When a W atom (bonded to 4 N, and to 3 N of the surface) of intact adsorbed W(NtBu)2(NMe2)2 on adsorbate-free β-Si3N4(0001) (surface concentration Γ = 0.67 nm⁻²) is calculated with PBEsol ΔSCF on r²SCAN+rVV10 geometries (remark: its lab check passed, but had no case like this; the surface is metastable, as it has a lower form; partly dissociated, with a bond stretched by over 18%; its calibration, in a metal, may not carry over; less sure, as electrons probably drifted into a level that the hole pulls down; less sure for a transition metal in a compound), the binding energy Eb of the tungsten 4f7/2 level with respect to the vacuum level of the surface without adsorbates (calibrated to one measured line) is 39.71 eV.

We ran PBEsol ΔSCF on r²SCAN+rVV10 geometries on a surface W atom (bonded to 10 W, and to O of the adsorbate; 0.1 Å above the adsorbate-free surface's top heavy atom; one of 2 alike) beside intact adsorbed butanal on bare W(110) surface (surface concentration Γ = 0.88 nm⁻²) (remark: its lab check passed, but had no case like this) and found that its binding energy of the W 4f7/2 photoemission line (zero at the Fermi level, calibrated using one measured line) is 31.40 eV and its XPS chemical shift of W 4f7/2 from the substrate component is 0.01 eV.

When a W atom (in Cl3W; bonded to 3 Cl, and to 4 Si of the surface) of reacted WCl5 (split into Cl3W (on Si) and 2 × Cl (on Si)) on clean Si(100)-p(2×2) with buckled dimers (surface concentration Γ = 0.85 nm⁻²) is calculated with HSE06 ΔSCF on r²SCAN+rVV10 geometries (remark: its lab check passed, but had no case like this; its calibration, in a metal, may not carry over; other products may be lower; less sure, as electrons probably drifted into a level that the hole pulls down; about the mean of a spin-split line; less sure for a transition metal in a compound), the binding energy Eb of the tungsten 4f7/2 level with respect to the vacuum level of the surface without adsorbates (calibrated to one measured line) is 37.59 eV.

When a W atom (in Cl2OW; bonded to O and 2 Cl, and to 2 Rh of the surface) of reacted WOCl4 (split into Cl2OW (on Rh) and 2 × Cl (on Rh)) on bare Rh(111) surface (surface concentration Γ = 1.01 nm⁻²) is calculated with RPBE ΔSCF on r²SCAN+rVV10 geometries (remark: its lab check passed, but had no case like this; its calibration, in a metal, may not carry over; other products may be lower; less sure for a transition metal in a compound), the binding energy of the W 4f7/2 photoemission line (zero at the Fermi level, calibrated using one measured line) is 32.74 eV.

When a W atom (in F5W; bonded to 5 F, and to 2 O of the surface) of the adsorbed product of the step O-H* + WF6 → O-WF5* + HF on (0001) face of hexagonal-phase La2O3 after hydroxylation, with OH at an areal density of 10.0 nm⁻² (surface concentration Γ = 0.83 nm⁻²) is calculated with r²SCAN ΔSCF on r²SCAN+rVV10 geometries (remark: its lab check passed, but had no case like this; one of several forms of this termination; the surface is metastable, as it has a lower form; its calibration, in a metal, may not carry over; the product may have lower forms; a little less sure, as it converged slowly; less sure for a transition metal in a compound), the binding energy Eb of the tungsten 4f7/2 level with respect to the vacuum level of the surface without adsorbates (calibrated to one measured line) is 39.63 eV.

When a W atom (bonded to 6 C, and to Ga of the surface) of intact adsorbed W(CO)6 on clean (10-10)-oriented GaN surface (surface concentration Γ = 1.01 nm⁻²) is calculated with HSE06 ΔSCF on r²SCAN+rVV10 geometries (remark: its lab check passed, but had no case like this; its calibration, in a metal, may not carry over; at best metastable, as a reacted form is lower; less sure for a transition metal in a compound), the binding energy Eb of the tungsten 4f7/2 level with respect to the vacuum level of the surface without adsorbates (calibrated to one measured line) is 37.02 eV.

When a W atom (bonded to 5 Cl, and to 3 Ir of the surface) of intact adsorbed WCl5 on bare Ir(111) surface (surface concentration Γ = 0.98 nm⁻²) is calculated with PBEsol ΔSCF on r²SCAN+rVV10 geometries (remark: its lab check passed, but had no case like this; its calibration, in a metal, may not carry over; about the mean of a spin-split line; less sure for a transition metal in a compound), the binding energy of the W 4f7/2 photoemission line (zero at the Fermi level, calibrated using one measured line) is 32.38 eV.

When a W atom (bonded to 6 F, and to O of the surface) of intact adsorbed WF6 on clean m-HfO2(001) (surface concentration Γ = 0.95 nm⁻²) is calculated with r²SCAN ΔSCF on r²SCAN+rVV10 geometries (remark: its lab check passed, but had no case like this; the surface is metastable, as it has a lower form; its calibration, in a metal, may not carry over; at best metastable, as a reacted form is lower; a bond of the surface opens; less sure, as electrons probably drifted into a level that the hole pulls down; functionals disagree widely; less sure for a transition metal in a compound), the binding energy Eb of the tungsten 4f7/2 level with respect to the vacuum level of the surface without adsorbates (calibrated to one measured line) is 43.26 eV.

We ran PBEsol ΔSCF on r²SCAN+rVV10 geometries on a W atom (in Cl4W; bonded to 4 Cl, and to 3 Cu of the surface) of the adsorbed product of the step WCl5 → WCl4* + Cl* on bare Cu(100) surface (surface concentration Γ = 0.99 nm⁻²) (remark: its lab check passed, but had no case like this; may be in another magnetic state; its calibration, in a metal, may not carry over; the product may have lower forms; less sure for a transition metal in a compound) and found that its binding energy of the W 4f7/2 photoemission line (zero at the Fermi level, calibrated using one measured line) is 31.67 eV.

When a W atom (bonded to 6 F, and to F of the surface) of intact adsorbed WF6 on F/AlN(0001) at θ = 0.75 F per surface Al (surface concentration Γ = 1.00 nm⁻²) is calculated with HSE06 ΔSCF on r²SCAN+rVV10 geometries (remark: its lab check passed, but had no case like this; the slab has an unscreened polarization field; the slab's own field lowers the top's lines by roughly 0.55 eV against the substrate's; its calibration, in a metal, may not carry over; a bond of the surface opens; less sure, as electrons probably drifted into a level that the hole pulls down; functionals disagree widely; less sure for a transition metal in a compound), the binding energy Eb of the tungsten 4f7/2 level with respect to the vacuum level of the surface without adsorbates (calibrated to one measured line) is 45.60 eV.

When a W atom (bonded to 2 O at 2.06 to 2.14 Å, 1 N at 2.13 Å and 6 W at 2.69 to 3.24 Å; bonded to the added N; in the electrode's outer plane) at N on O's site (1.2 Å outside the electrode's outer plane) in a stack of amorphous Al2O3 film with W(110) top and bottom electrodes and 6.2 × 10¹⁴ cm⁻² of extra oxygen is calculated with LAK ΔSCF on r²SCAN geometries (remark: atoms' shifts narrowly missed their lab check; one small model of the interface; the stack has a lower, rebuilt form), the W 4f7/2 CEBE (zero at EF, scale calibrated to one measured line) is 31.69 eV and the W 4f binding energy shift with respect to the average peak position within the electrode without the defect is 0.50 eV.